Calculated properties

## monoclinic IrSi (iridium monosilicide) [P2_1/c]
DFT-r2SCAN results
average distance from the Ir site to its 13 nearest neighbors: 2.778 Å